Computed values

Compound & Symmetry & Case & Method & Remark & Result \\
\hline
the reaction ZrCpCl2* → ZrCpCl* + Cl* on Al-terminated D023-ZrAl3(110) & - & - & r²SCAN+rVV10//rev-vdW-DF2 & this method puts whole depositions too far uphill & ΔE of reaction with adsorbates at infinite separation -0.21 eV \\
SiBr$_{3}$I* on Si-terminated HfSi(210) (cell axes b < c < a) & - & - & optB88-vdW//rev-vdW-DF2 & the same calculation in rev-vdW-DF2 missed its lab check; an adsorbate has partly split; a pose with a barely broken bond is lower; some starts fell apart, so it may be short-lived & E$_{ads}$ (negative if bound) -2.67 eV; formation energy referenced to gas-phase HBr, SiH$_{4}$, HI and H$_{2}$ -5.67 eV \\
shorted capacitor of polar (Pca21) Hf0.5Zr0.5O2 (001) on Ti-ended TiN(111) and under W(110) & - & 8 cation planes thick, ordered alloy, rock-salt TiN and bcc W strained to fit the film, abrupt single-domain model, polarization counted from cubic fluorite, at the top electrode & RPBE on r²SCAN+rVV10 geometries & the same calculation in r2SCAN+rVV10 missed its lab check; includes any change in the interface's bonding & ΔΦ$_{B}$ for electrons (P away from electrode − P toward electrode) -0.58 eV \\
ferroelectric LN & R3c, no. 161 & substitutional Re on the Nb site & G0W0@r²SCAN + r²SCAN relaxation energies & spin-orbit coupling matters here, and is left out; less sure for a partly filled d or f shell; a charge may not be stable; the host's gap is unsure; not converged with the cell's size; not checked against measurements & ε(+/2+) − E$_{v}$ 2.98 eV \\
product complex of the gas-phase ligand exchange Rh(Me-amd)(CO)2 + Al(CH3)3 → Rh(CH3)(CO)2 + Al(Me-amd)(CH3)2 & - & singlet; Me-amd: N,N'-dimethylacetamidinate & ωB97X-D3(BJ) & - & entropy with respect to the infinitely separated reactants (298 K, 1 bar) -200.1 J/(mol K); length of the additional Rh-Al bond between the two reactants 2.46 Å; Rh–Al Mayer BO (additional inter-reactant bond) 0.45; Hirshfeld charge of the first reactant fragment 0.25 e \\
an extra Ni atom in amorphous Si4O5N2 & - & charge +1, mean over cells & r²SCAN & a learned potential made the glass & Ni Bader charge, initial configuration of migration 0.68 e; total magnetic moment in the initial state of migration 1 μB; nearest-neighbor distance of Ni in the initial state of migration 1.96 Å; host strain energy at the start of the migration path 0.76 eV \\
Ge–Si bond-breaking reaction in the etching of SiGe by aqueous HF$_{2}$⁻ with NH$_{4}$⁺, modeled by the GeH$_{2}$(OH)-SiH$_{3}$ cluster & - & 3 extra explicit H2O, [preassociated etchant] = 1 M, associative alternative to the lowest-energy path found & r²SCAN-D4/SMD//B3LYP-D4 & this method missed its lab check; rough, as a constrained structure stands in for a saddle; ωB97M-V's barriers for Ge and SiGe are far above those from measured etch rates & effective activation Gibbs energy at 25 °C (maximum rise above the lowest preceding minimum, reactants included) 147.8 kJ mol⁻¹ \\
amorphous Ga$_{2}$O$_{3}$ with an O vacancy & - & n = 32 electron-trap sites, E$_{F}$ = E$_{CBM}$ & HSE & a learned potential made the glass; not checked against measurements & fraction of sites with stable charge state +2 6 % \\